CsSbB2O6 (No. 148) | HSE06 | computed bandgap energy 5.4 eV
Li2HfO3 (lithium metahafnate) (No. 15) | r²SCAN | computed bandgap energy 4.9 eV